## monoclinic Pb5Se3Te2 [C2/m], +1% biaxial strain parallel to (001), zero out-of-plane strain
PET-MAD-S 1.6 (machine-learned potential) results
energy relative to the unstrained structure: 2.089 meV/atom
⟨σ_∥⟩ (tension positive): 1.017 GPa